Formula; Space group; System; Functional; Remark; CBM effective mass [m₀]
hexagonal BiNbC2; P6_3mc, #186; at 1 GPa; PBE+D3(BJ); doubtful: the gap is so narrow that the bands may be inverted; 0.46
hexagonal InAlO3; P6_3/mmc, #194; +2% biaxial strain in the (10-10) plane, other dimensions held; r²SCAN; -; 0.28
SnSi7C8; Pm; -; GGA-PBEsol; -; 0.35
LiInO2; P41212; -; DFT-LDA; -; 0.33
GaB2As3; Imm2; -; PW91; doubtful; 0.28
rhombohedral Cs4MgAs2Cl12; R-3m, #166; +1% biaxial strain in the (10-10) plane; PBE+D3(BJ); doubtful; 0.56
rhombohedral Li8PbO6; R-3, #148; +4.5% shear strain between [1-100] and [0001]; GLLB-SC; -; 0.86
HfTiO4; P21/m; -; GGA-PBE; -; 1.45
orthorhombic ordered Ga0.75Al0.25P; Amm2, #38; +2% biaxial strain in the (001) plane; PW91; doubtful; 0.12
rhombohedral Cd2Zn2S3Se; R3m, #160; -1.5% uniaxial strain along [0001]; GGA-PBEsol; -; 0.11
monoclinic VBrCl; Cm, #8; -; PBE+D3(BJ); doubtful; 1.52
hexagonal Ag3Br2I; P-6m2, #187; -; GGA-PBEsol; doubtful: the gap is so narrow that the bands may be inverted; 0.16
tetragonal PbTiO3; -; +2% biaxial strain in the (001) plane; GGA-PBE; doubtful; 0.76
trigonal ordered Sn0.25Si0.75O2; P3m1, #156; -; DFT-LDA; -; 0.79
Ca2SbH; P-6m2; at 6 GPa; DFT-LDA; -; 1.03
monoclinic ordered GeS0.75Se1.25; C2, #5; -2% biaxial strain in the (001) plane; r²SCAN; -; 1.00